{"compound": "Ca4(CN2)N2", "space_group": "Pnma", "method": "r2SCAN meta-GGA", "bulk modulus B0 [GPa]": 72}
{"compound": "monoclinic La4SnPS2", "space_group": "P2/m, no. 10", "method": "r2SCAN+rVV10", "bulk modulus B0 [GPa]": 70}